First-principles data

* BaThP₂ (R-3m, no. 166), temperature: 300: r2SCAN maximum directional lattice thermal conductivity at 300 K from the Boltzmann transport equation with r2SCAN 7.60 W/mK, average lattice thermal conductivity κ_L at 300 K without isotope scattering (Boltzmann transport equation, r2SCAN) 7.01 W/mK, relative weight of four-phonon processes in the scattering of heat-conducting phonons at 300 K (r2SCAN Boltzmann transport) 5.9 %, κ-weighted median phonon MFP (r2SCAN, BTE, 300 K) 73.3 nm, κ_ph,a (300 K, r2SCAN BTE) 7.60 W/mK, component of the lattice thermal conductivity tensor along b at 300 K (DFT-r2SCAN, BTE) 7.60 W/mK